DFT results

Mn$_2$Fe (Cm) was studied in r²SCAN, where its formation energy from the elements equals 0.05 eV per atom.
Mg$_2$Sc$_3$VS$_8$ (R$\bar{3}$m) was studied in r²SCAN, where its first-neighbor distance r(Mg–S) equals 2.42 Å, its first-neighbor distance r(V–S) equals 2.49 Å and its first-neighbor distance r(Sc–S) equals 2.56 Å.